DFT results

monoclinic zirconium oxide [P21/c, no. 14], Si–Si defect pair (SiZr–SiZr), charge -1, spin 1/2, about C1 symmetry, nucleus: Zr with 7 O at 2.02 to 2.29 Å, 3.26 Å from the atom with the most spin by HSE (remark: hardly checked against measurements for such a metal; this charge is never the stable one; much of the isotropic part may be the PAW potential's error; the isotropic part is numerically unsure by about 3 MHz; the orbital term is left out, and may be large; the isotropic part lacks core polarization) => ⁹¹Zr Fermi contact term A_iso 19.7 MHz
ordered Hf0.5Zr0.5O2 [Pc, no. 7], Mg–W defect pair (MgHf–WHf), polar orthorhombic phase, Hf and Zr in alternate (001) planes, charge +1, spin 1/2, about C1 symmetry, nucleus: Zr with 7 O at 2.02 to 2.28 Å, 2.28 Å from the atom with the most spin by DD-PBE0 on HSE06 geometries (remark: the isotropic part is numerically unsure by about 3 MHz; the isotropic part lacks core polarization) => ⁹¹Zr Fermi contact term A_iso 9.84 MHz